First-principles data

* beryllium cadmium zinc telluride (BeCd₂ZnTe₄) (R3m): SOGGA calculated energy band gap 1.06 eV